Computed values

When monoclinic C$_{10}$H$_{10}$F$_{6}$IN$_{2}$P (C2/m) ((100) biaxial strain, ε = -0.5%) is calculated with r²SCAN+D3(BJ), the calculated smallest direct gap is 3.828 eV.
When Ag6In2BiSb (P-6m2) is calculated with DFT-r2SCAN, the density of states within about 0.2 eV of the Fermi level is 0.365 states/eV per atom.
When tetragonal RuSr$_{2}$S$_{4}$ (I4/mmm) is calculated with DFT-PBEsol, the volume is 22.1 Å³/atom.
We ran r²SCAN+rVV10 on PbFe4As10O22 (P-1) (+1% biaxial strain in the (001) plane, other dimensions held) (remark: not the ground state) and found that its net magnetic moment is 0.54 μB/atom.